DFT results

Within r2SCAN meta-GGA, rhombohedral BiAuO2 (space group R-3m) is found to have a magnitude of the Au quadrupole coupling constant of 521 MHz and a highest Au NQR frequency of 260 MHz.
W3MnIr4 (space group I4/mmm) was studied in r2SCAN meta-GGA, where its magnitude of the Ir quadrupole coupling constant equals 28.3 MHz and its highest Ir NQR frequency equals 15.8 MHz.
Within r2SCAN meta-GGA, tetragonal MnAu4Al2 (space group I4/mmm) is found to have a magnitude of the Au quadrupole coupling constant of 136 MHz and a highest Au NQR frequency of 68.7 MHz.
Within r2SCAN meta-GGA, orthorhombic SrIrPdAl5 (space group Imm2) is found to have a magnitude of the Ir quadrupole coupling constant of 53.4 MHz and a highest Ir NQR frequency of 29.4 MHz.
Zr3Ir2PtZn3 (space group P-62m) was studied in r2SCAN meta-GGA, where its magnitude of the Ir quadrupole coupling constant equals 629 MHz, its highest Ir NQR frequency equals 315 MHz, its Pt-site Vzz equals 15.1 ×10²¹ V/m² and its (Vxx − Vyy)/Vzz at the Pt site equals 0.00.
rhombohedral Sc4CuAu2Zn (space group R-3m) was studied in r2SCAN meta-GGA, where its magnitude of the Au quadrupole coupling constant equals 4.17 MHz and its highest Au NQR frequency equals 2.09 MHz.
Within r2SCAN meta-GGA, Y3Mg3CuAuZn (space group P-6) is found to have a magnitude of the Au quadrupole coupling constant of 250 MHz and a highest Au NQR frequency of 125 MHz.
CuAuSe2 (space group C2/m) was studied in r²SCAN+rVV10, where its magnitude of the Au quadrupole coupling constant equals 546 MHz and its highest Au NQR frequency equals 273 MHz.
ZrIr (space group P21/m) was studied in r2SCAN meta-GGA, where its magnitude of the Ir quadrupole coupling constant equals 160 MHz and its highest Ir NQR frequency equals 81.2 MHz.
Within r2SCAN meta-GGA, Ba2GaGe (space group P21/m) is found to have a magnitude of the Ge quadrupole coupling constant of 28.0 MHz and a highest Ge NQR frequency of 4.47 MHz.
tetragonal Ba2IrO4 (space group I41/acd) was studied in r2SCAN meta-GGA, where its magnitude of the Ir quadrupole coupling constant equals 244 MHz and its highest Ir NQR frequency equals 122 MHz.
triclinic CsAuSiH6 (space group P1) was studied in r2SCAN meta-GGA, where its magnitude of the Au quadrupole coupling constant equals 1326 MHz and its highest Au NQR frequency equals 663 MHz.
Within r2SCAN meta-GGA, tetragonal TiCoIr6 (space group P4/mmm) is found to have a magnitude of the Co quadrupole coupling constant of 1.54 MHz and a highest Co NQR frequency of 0.329 MHz.
Within r2SCAN meta-GGA, tetragonal La2Pt4AuSi3 (space group P-4m2) is found to have a magnitude of the Au quadrupole coupling constant of 179 MHz and a highest Au NQR frequency of 89.7 MHz.
tetragonal CaIrPdSn2 (space group P4/nmm) was studied in r2SCAN meta-GGA, where its magnitude of the Ir quadrupole coupling constant equals 37.2 MHz and its highest Ir NQR frequency equals 18.6 MHz.
Within r2SCAN meta-GGA, cubic Ba12Cu6Al (space group Im-3) is found to have a magnitude of the Cu quadrupole coupling constant of 20.0 MHz, a highest Cu NQR frequency of 10.0 MHz and an Al-site Vzz of 0.00 ×10²¹ V/m².
orthorhombic NbIrSi (space group Pnma) was studied in r2SCAN meta-GGA, where its magnitude of the Ir quadrupole coupling constant equals 88.5 MHz and its highest Ir NQR frequency equals 50.0 MHz.
monoclinic Sr3CaCu (space group P21/m) was studied in r2SCAN meta-GGA, where its magnitude of the Cu quadrupole coupling constant equals 17.6 MHz and its highest Cu NQR frequency equals 9.43 MHz.
Within r2SCAN meta-GGA, orthorhombic Ba2PtIrN2 (space group Pmmm) is found to have a magnitude of the Ir quadrupole coupling constant of 1091 MHz and a highest Ir NQR frequency of 546 MHz.
Ta2Co3Au2 (space group R-3m) was studied in r2SCAN meta-GGA, where its magnitude of the Au quadrupole coupling constant equals 111 MHz and its highest Au NQR frequency equals 55.3 MHz.
C10H18AuClCuN4O4 (space group C2221) was studied in r²SCAN+rVV10, where its magnitude of the Au quadrupole coupling constant equals 1259 MHz and its highest Au NQR frequency equals 630 MHz.
Within r2SCAN meta-GGA, tetragonal Ca2HfIr4Ge3 (space group P-4m2) is found to have a magnitude of the Hf quadrupole coupling constant of 133 MHz and a highest Hf NQR frequency of 28.4 MHz.
Within r2SCAN meta-GGA, tetragonal Y5Pd2Au (space group I4/mcm) is found to have a magnitude of the Au quadrupole coupling constant of 71.9 MHz and a highest Au NQR frequency of 35.9 MHz.
Within r2SCAN meta-GGA, tetragonal CaAuZnSi2 (space group I-4m2) is found to have a magnitude of the Au quadrupole coupling constant of 165 MHz and a highest Au NQR frequency of 82.4 MHz.
Within r2SCAN meta-GGA, cubic Sr2Ir3O9 (space group I23) is found to have a magnitude of the Ir quadrupole coupling constant of 561 MHz and a highest Ir NQR frequency of 310 MHz.
orthorhombic Ca2Ir2Pt (space group Immm) was studied in r2SCAN meta-GGA, where its magnitude of the Ir quadrupole coupling constant equals 381 MHz, its highest Ir NQR frequency equals 191 MHz, its Pt-site Vzz equals -25.7 ×10²¹ V/m² and its (Vxx − Vyy)/Vzz at the Pt site equals 0.34.
Within r2SCAN meta-GGA, tetragonal BaIrSn2Ge (space group I4mm) is found to have a magnitude of the Ir quadrupole coupling constant of 35.0 MHz and a highest Ir NQR frequency of 17.5 MHz.
orthorhombic BaLaSn2 (space group Cmcm) was studied in r2SCAN meta-GGA, where its magnitude of the La quadrupole coupling constant equals 40.4 MHz, its highest La NQR frequency equals 8.41 MHz, its Sn-site Vzz equals -16.7 ×10²¹ V/m² and its (Vxx − Vyy)/Vzz at the Sn site equals 0.71.
tetragonal LaIrGaN (space group P4/nmm) was studied in r2SCAN meta-GGA, where its magnitude of the Ir quadrupole coupling constant equals 412 MHz and its highest Ir NQR frequency equals 206 MHz.
tetragonal La2Ir (space group P42/mnm) was studied in r2SCAN meta-GGA, where its magnitude of the Ir quadrupole coupling constant equals 347 MHz and its highest Ir NQR frequency equals 189 MHz.
triclinic KOs2O8 (space group P-1) was studied in r²SCAN+rVV10, where its magnitude of the Os quadrupole coupling constant equals 181 MHz and its highest Os NQR frequency equals 92.4 MHz.
TiIr4Zn2Sn (space group P4/mmm) was studied in r2SCAN meta-GGA, where its magnitude of the Ir quadrupole coupling constant equals 223 MHz and its highest Ir NQR frequency equals 112 MHz.